| formula | system | method | remark | mean initial-state C 1s binding-energy shift (relative to the mean line inside the 4H-SiC) [eV] | lowest initial-state C 1s binding-energy shift (relative to the mean line inside the 4H-SiC) [eV] | highest initial-state C 1s binding-energy shift (relative to the mean line inside the 4H-SiC) [eV] |
|---|---|---|---|---|---|---|
| SiO$_{2}$/4H-SiC(1$\bar{1}$00) stack | model's 2 C atoms bonded to three Si and one H in the 4H-SiC in a stack | PBEsol on HSE06 geometries | atoms' shifts narrowly missed their lab check; one small model of the interface | -0.23 | -0.27 | -0.19 |